ordered Sr0.5Ca1.5Zn (110) [P4mm], 7.9 Å thick film by BLYP → computed band gap 0.00 eV
TaNb2W2Mo, (100) film, approximately 10 Å thick, indexed in the ordered unit cell, with Co on the outermost Mo sites by DFT-PBEsol → computed band gap 0.00 eV
V2WCr3 (100) [Cmmm], 8.3 Å thick film by DFT-HSE06 → computed band gap 0.00 eV
BiSO3F [P21/m], (100) surface, 9.1 Å film by DFT-HSE06 → computed band gap 4.96 eV